Simulation summary

With RPBE, we obtain for cubic Sb2Ti2O7 [No. 227] (using the Sb2Sn2O7 cell parameters) a calculated minimum vertical band gap of 2.152 eV.